Calculated properties

| crystal | case | method | remark | result |
|---|---|---|---|---|
| a-SiO2 slab with 4.1 surface OH per nm² | reaction O-H* + MoCl5 → O-MoCl4* + HCl at a full inhibitor layer of butylphosphonic acid (bound by BuPO3H2 + OH* → PC4H10O3* + H2O; 3.4 per nm²), 1.45 nm² periodic slab, gas held at 10 Pa | transition-state theory on optB88-vdW//r2SCAN+rVV10 | not checked against measurements; a higher saddle may lie on the way; from a constrained structure, not a true saddle; one patch of a glass that a learned potential made; the slab has a lower form; with estimated vibrations | common logarithm of the net per-site reaction rate in s⁻¹ at 250 °C, competition from other reactions ignored -21.6; common logarithm of the net per-site reaction rate in s⁻¹ at 400 °C, competition from other reactions ignored -16.9; common logarithm of the net per-site reaction rate in s⁻¹ at 550 °C, competition from other reactions ignored -13.9 |
| Ru (0001), bare | reaction BuSH → SBu* + H* (by S-H scission; BuSH = butanethiol), 1.01 nm² periodic slab, gas held at 10 Pa | transition-state theory on rev-vdW-DF2//r2SCAN+rVV10 | this method missed its lab check on sticking probabilities | common logarithm of the net per-site reaction rate in s⁻¹ at 150 °C, competition from other reactions ignored 4.4; common logarithm of the net per-site reaction rate in s⁻¹ at 250 °C, competition from other reactions ignored 4.4; common logarithm of the net per-site reaction rate in s⁻¹ at 350 °C, competition from other reactions ignored 4.3; common logarithm of the net per-site reaction rate in s⁻¹ at 450 °C, competition from other reactions ignored 4.3 |
| W (110), bare | reaction HfCp2Me2 → Hf(C5H5)2Me* + Me* (HfCp2Me2 = bis(cyclopentadienyl)dimethylhafnium) at a full inhibitor layer of aniline (bound by aniline → C6H6N* + ½ H2; 2.0 per nm²), less one molecule per cell,, 1.48 nm² periodic slab, gas held at 10 Pa | transition-state theory on r2SCAN+rVV10 | not checked against measurements; the product can fall back, so it assumes a further step that takes 1 s; with estimated vibrations | common logarithm of the net per-site reaction rate in s⁻¹ at 150 °C, competition from other reactions ignored -6.6; common logarithm of the net per-site reaction rate in s⁻¹ at 250 °C, competition from other reactions ignored -5.4; common logarithm of the net per-site reaction rate in s⁻¹ at 350 °C, competition from other reactions ignored -4.8 |
| Cu (111), bare | reaction RuO4 → RuO3* + O* at a full inhibitor layer of butylphosphonic acid (bound by BuPO3H2 → PC4H10O3* + ½ H2; 5.4 per nm²), 1.48 nm² periodic slab, gas held at 10 Pa | transition-state theory on rev-vdW-DF2//r2SCAN+rVV10 | not checked against measurements; a higher saddle may lie on the way; from a constrained structure, not a true saddle; the adsorbed precursor is ionized, so this holds only at about one per cell; the inhibitors move aside, over an unknown barrier; the product can fall back, so it assumes a further step that takes 1 s; with estimated vibrations | common logarithm of the net per-site reaction rate in s⁻¹ at 150 °C, competition from other reactions ignored -31.9; common logarithm of the net per-site reaction rate in s⁻¹ at 250 °C, competition from other reactions ignored -28.1; common logarithm of the net per-site reaction rate in s⁻¹ at 350 °C, competition from other reactions ignored -25.6 |
| clean TiN(100) | reaction [C6H5S]* + Ru(tmm)(CO)3 → [C6H5S]Ru(tmm)(CO)2* + CO (Ru(tmm)(CO)3 = tricarbonyl(trimethylenemethane)ruthenium) at a full inhibitor layer of benzenethiol (bound by PhSH → C6H5S* + ½ H2; 2.8 per nm²), 1.78 nm² periodic slab, gas held at 10 Pa | transition-state theory on rev-vdW-DF2//r2SCAN+rVV10 | not checked against measurements; a higher saddle may lie on the way; a spectator ligand has slipped on or left its metal; an unconfirmed saddle; its electronic state is in doubt; the separated products may be too high; with estimated vibrations | common logarithm of the net per-site reaction rate in s⁻¹ at 150 °C, competition from other reactions ignored -15.5; common logarithm of the net per-site reaction rate in s⁻¹ at 250 °C, competition from other reactions ignored -13.0; common logarithm of the net per-site reaction rate in s⁻¹ at 350 °C, competition from other reactions ignored -11.3 |
| a-HfO2 slab with 6.7 surface OH per nm² | reaction O-[C5H13O2Si]* + Hf(NMe2)4 → O-Hf(NMe2)3* + [C5H13O2Si]NMe2* (Hf(NMe2)4 = tetrakis(dimethylamido)hafnium) at a full inhibitor layer of trimethoxy(propyl)silane (bound by Si(nPr)(OMe)3 + H* → SiC5H13O2* + CH4O; 2.5 per nm²), 1.19 nm² periodic slab, gas held at 10 Pa | transition-state theory on HSE06-D3(BJ)//r2SCAN+rVV10 | not checked against measurements; from a constrained structure, not a true saddle; one patch of a glass that a learned potential made; the final products' energy is unknown; with estimated vibrations | common logarithm of the net per-site reaction rate in s⁻¹ at 150 °C, competition from other reactions ignored -45.3; common logarithm of the net per-site reaction rate in s⁻¹ at 250 °C, competition from other reactions ignored -38.1; common logarithm of the net per-site reaction rate in s⁻¹ at 350 °C, competition from other reactions ignored -33.2 |
| a-MoO3 surface (4.1 OH nm⁻²) representing the native oxide of molybdenum | reaction BuSH → SBu* + H* (by S-H scission; BuSH = butanethiol), 1.46 nm² periodic slab, gas held at 10 Pa | transition-state theory on rev-vdW-DF2//r2SCAN+rVV10 | this method missed its lab check on sticking probabilities; an upper limit; from a constrained structure, not a true saddle; one patch of a glass that a learned potential made; other bonds change too; the product can fall back, so it assumes a further step that takes 1 s; with estimated vibrations | common logarithm of the net per-site reaction rate in s⁻¹ at 150 °C, competition from other reactions ignored -15.6; common logarithm of the net per-site reaction rate in s⁻¹ at 250 °C, competition from other reactions ignored -15.4; common logarithm of the net per-site reaction rate in s⁻¹ at 350 °C, competition from other reactions ignored -15.2; common logarithm of the net per-site reaction rate in s⁻¹ at 450 °C, competition from other reactions ignored -15.1 |
| amorphous Al2O3 with 7.2 OH per nm² | reaction O-H* + HfCl4 → O-HfCl3* + HCl at a full inhibitor layer of bis(dimethylamino)dimethylsilane (bound by SiMe2(NMe2)2 + H* → SiC4H12N* + C2H7N; 1.8 per nm²), less one molecule per cell,, 1.11 nm² cell, gas at 10 Pa | transition-state theory on optB88-vdW//r2SCAN+rVV10 | not checked against measurements; one patch of a glass that a learned potential made; the slab has a lower form; with estimated vibrations | common logarithm of the net per-site reaction rate in s⁻¹ at 150 °C, competition from other reactions ignored 1.9; common logarithm of the net per-site reaction rate in s⁻¹ at 250 °C, competition from other reactions ignored 3.8; common logarithm of the net per-site reaction rate in s⁻¹ at 350 °C, competition from other reactions ignored 4.1 |
| amorphous Si3N4 with 4.3 NH2 and 4.3 NH per nm² | reaction [C5H9O2]* + Ru(tmm)(CO)3 → [C5H9O2]Ru(tmm)(CO)2* + CO (Ru(tmm)(CO)3 = tricarbonyl(trimethylenemethane)ruthenium) at a full inhibitor layer of pivalic acid (bound by tBuCOOH + NH2* → C5H9O2* + NH3; 3.4 per nm²), less one molecule per cell,, 1.16 nm² cell, gas at 10 Pa | transition-state theory on rev-vdW-DF2//r2SCAN+rVV10 | not checked against measurements; its edge-sharing tetrahedra may be unusually reactive; one patch of a glass that a learned potential made; the slab has a lower form; with estimated vibrations | common logarithm of the net per-site reaction rate in s⁻¹ at 150 °C, competition from other reactions ignored -16.2; common logarithm of the net per-site reaction rate in s⁻¹ at 250 °C, competition from other reactions ignored -13.1; common logarithm of the net per-site reaction rate in s⁻¹ at 350 °C, competition from other reactions ignored -11.0 |
| Mo (110), bare | reaction Hf(NMe2)4 → Hf(NMe2)3* + NMe2* (Hf(NMe2)4 = tetrakis(dimethylamido)hafnium) at a full inhibitor layer of butanethiol (bound by BuSH → C4H9S* + ½ H2; 5.9 per nm²), less one molecule per cell,, 1.54 nm² periodic slab, gas held at 10 Pa | transition-state theory on r2SCAN+rVV10 | not checked against measurements; a surface atom is drawn up, over an unknown barrier; from a constrained structure, not a true saddle; the final products' energy is unknown; with estimated vibrations | common logarithm of the net per-site reaction rate in s⁻¹ at 150 °C, competition from other reactions ignored -73.9; common logarithm of the net per-site reaction rate in s⁻¹ at 250 °C, competition from other reactions ignored -61.0; common logarithm of the net per-site reaction rate in s⁻¹ at 350 °C, competition from other reactions ignored -52.2 |
| Co (0001), bare | reaction [C5H14NSi]* + CoCp2 → C5H5* + [C5H14NSi]Co(C5H5)* (CoCp2 = bis(cyclopentadienyl)cobalt) at a full inhibitor layer of (dimethylamino)trimethylsilane (bound by SiMe3(NMe2) → SiC5H14N* + ½ H2; 2.0 per nm²), less one molecule per cell,, 1.47 nm² periodic slab, gas held at 10 Pa | transition-state theory on r2SCAN+rVV10 | not checked against measurements; from a constrained structure, not a true saddle; the final products' energy is unknown; with estimated vibrations | common logarithm of the net per-site reaction rate in s⁻¹ at 150 °C, competition from other reactions ignored -17.1; common logarithm of the net per-site reaction rate in s⁻¹ at 250 °C, competition from other reactions ignored -13.8; common logarithm of the net per-site reaction rate in s⁻¹ at 350 °C, competition from other reactions ignored -11.8 |
| hydroxylated monoclinic ZrO2 (-111) surface with a bridging OH density of 4.5 nm⁻² | reaction O-H* + Ru(tmm)(CO)3 → O-Ru(CO)3(tmm·H)* (Ru(tmm)(CO)3 = tricarbonyl(trimethylenemethane)ruthenium) at a full inhibitor layer of 3-hexyne (bound by hexyne + H* → C6H11*; 3.0 per nm²), less one molecule per cell,, 1.33 nm² periodic slab, gas held at 10 Pa | transition-state theory on r2SCAN+rVV10 | not checked against measurements; the product can fall back, so it assumes a further step that takes 1 s; the reference layer relaxed to a lower form; with estimated vibrations | common logarithm of the net per-site reaction rate in s⁻¹ at 150 °C, competition from other reactions ignored -11.2; common logarithm of the net per-site reaction rate in s⁻¹ at 250 °C, competition from other reactions ignored -10.1; common logarithm of the net per-site reaction rate in s⁻¹ at 350 °C, competition from other reactions ignored -10.6 |
| a-InGaZnO4 slab with 6.9 surface OH per nm² | reaction O-H* + Ru(tmm)(CO)3 → O-Ru(CO)3(tmm·H)* (Ru(tmm)(CO)3 = tricarbonyl(trimethylenemethane)ruthenium) at a full inhibitor layer of (dimethylamino)trimethylsilane (bound by SiMe3(NMe2) + H* → SiC3H9* + C2H7N; 3.4 per nm²), 1.16 nm² periodic slab, gas held at 10 Pa | transition-state theory on r2SCAN+rVV10 | not checked against measurements; a surface atom is drawn up, over an unknown barrier; from a constrained structure, not a true saddle; one patch of a glass that a learned potential made; the final products' energy is unknown; the slab has a lower form; with estimated vibrations | common logarithm of the net per-site reaction rate in s⁻¹ at 150 °C, competition from other reactions ignored -36.2; common logarithm of the net per-site reaction rate in s⁻¹ at 250 °C, competition from other reactions ignored -29.4; common logarithm of the net per-site reaction rate in s⁻¹ at 350 °C, competition from other reactions ignored -24.8 |
| Si(100)-(2×1), with one H on each dimer atom | reaction Si-H* + HfI4 → Si-I* + HfHI3, 1.18 nm² cell, gas at 10 Pa | transition-state theory on optB88-vdW//r2SCAN+rVV10 | r2SCAN+rVV10 missed its lab check on sticking probabilities | common logarithm of the net per-site reaction rate in s⁻¹ at 150 °C, competition from other reactions ignored -7.0; common logarithm of the net per-site reaction rate in s⁻¹ at 250 °C, competition from other reactions ignored -5.9; common logarithm of the net per-site reaction rate in s⁻¹ at 350 °C, competition from other reactions ignored -5.2; common logarithm of the net per-site reaction rate in s⁻¹ at 450 °C, competition from other reactions ignored -4.7 |
| amorphous WO3 with 4.1 OH/nm² (model of the native oxide on W) | reaction O-H* + MoCp2H2 → O-MoH2(C5H5)* + CpH (MoCp2H2 = bis(cyclopentadienyl)dihydridomolybdenum), 1.46 nm² periodic slab, gas held at 10 Pa | transition-state theory on r2SCAN+rVV10 | this method missed its lab check on sticking probabilities; one patch of a glass that a learned potential made | common logarithm of the net per-site reaction rate in s⁻¹ at 150 °C, competition from other reactions ignored -3.5; common logarithm of the net per-site reaction rate in s⁻¹ at 250 °C, competition from other reactions ignored -1.2; common logarithm of the net per-site reaction rate in s⁻¹ at 350 °C, competition from other reactions ignored -0.3; common logarithm of the net per-site reaction rate in s⁻¹ at 450 °C, competition from other reactions ignored 0.2 |
| amorphous Ta2O5 with 4.7 OH per nm² | reaction [C6H5N]H* + Ru(EtCp)2 → [C6H5N]Ru(EtCp)* + EtCpH (Ru(EtCp)2 = bis(ethylcyclopentadienyl)ruthenium) at a full inhibitor layer of aniline (bound by aniline + OH* → C6H6N* + H2O; 3.9 per nm²), 1.27 nm² cell, gas at 10 Pa | transition-state theory on ωB97M-V//r2SCAN+rVV10 | not checked against measurements; a higher saddle may lie on the way; a spectator ligand has slipped on or left its metal; an unconfirmed saddle; one patch of a glass that a learned potential made; the separated products may be too high; the slab has a lower form; with estimated vibrations | common logarithm of the net per-site reaction rate in s⁻¹ at 150 °C, competition from other reactions ignored -43.9; common logarithm of the net per-site reaction rate in s⁻¹ at 250 °C, competition from other reactions ignored -36.0; common logarithm of the net per-site reaction rate in s⁻¹ at 350 °C, competition from other reactions ignored -30.6 |
| Cu2O(100) slab with 5.6 bridge-bonded OH per nm² (native Cu oxide model) | reaction O-H* + MoCl5 → O-MoCl4* + HCl at a full inhibitor layer of ethanol (bound by EtOH + OH* → C2H5O* + H2O; 5.6 per nm²), less one molecule per cell,, 1.43 nm² periodic slab, gas held at 10 Pa | transition-state theory on rev-vdW-DF2//r2SCAN+rVV10 | not checked against measurements; an unconfirmed saddle; the separated products may be too high; with estimated vibrations | common logarithm of the net per-site reaction rate in s⁻¹ at 250 °C, competition from other reactions ignored 2.6; common logarithm of the net per-site reaction rate in s⁻¹ at 400 °C, competition from other reactions ignored 1.9; common logarithm of the net per-site reaction rate in s⁻¹ at 550 °C, competition from other reactions ignored 1.5 |
| Ge(100)-(2×1):H with one H per dimer atom | reaction GeH4 → GeH3* + H*, 1.28 nm² periodic slab, gas held at 10 Pa | transition-state theory on r2SCAN+rVV10 | this method missed its lab check on sticking probabilities; with estimated vibrations | common logarithm of the net per-site reaction rate in s⁻¹ at 150 °C, competition from other reactions ignored -18.3; common logarithm of the net per-site reaction rate in s⁻¹ at 250 °C, competition from other reactions ignored -14.3; common logarithm of the net per-site reaction rate in s⁻¹ at 350 °C, competition from other reactions ignored -11.5; common logarithm of the net per-site reaction rate in s⁻¹ at 450 °C, competition from other reactions ignored -9.6 |